Simulation summary

OFR2 predicts that Ru₂In₃Pb intermetallic (space group Pmma, orthorhombic) (remark: doubtful: it includes the strain energy of another functional's geometry) has a total energy with respect to the Fmmm-ordered phase of 2.538 meV atom⁻¹.
r²SCAN predicts that Au₆ZnGa intermetallic (space group Pmmm, orthorhombic) (remark: doubtful: it includes the strain energy of another functional's geometry) has a total energy with respect to the Fmmm-ordered phase of -0.864 meV atom⁻¹.
HSE06 predicts that W₂Ru₂Cu₃Ni intermetallic (space group Cmmm, orthorhombic) (remark: doubtful: it includes the strain energy of another functional's geometry) has a total energy with respect to the Fmmm-ordered phase of -3.993 meV atom⁻¹.
HSE06 gives SrCa₃Ir₂Ag₂N₂ (space group Pmna, orthorhombic) (remark: doubtful: it includes the strain energy of another functional's geometry) a total energy with respect to the Fmmm-ordered phase of -4.047 meV atom⁻¹.
r²SCAN+rVV10 gives Zr₂TiCo₃Cu₆ intermetallic (space group Cmcm, orthorhombic) (remark: doubtful: it includes the strain energy of another functional's geometry) a total energy with respect to the Fmmm-ordered phase of -2.056 meV atom⁻¹.
r²SCAN predicts that In₂Au₄SbBi (space group F222, orthorhombic) (remark: doubtful: it includes the strain energy of another functional's geometry) has a total energy with respect to the Fmmm-ordered phase of 1.644 meV atom⁻¹.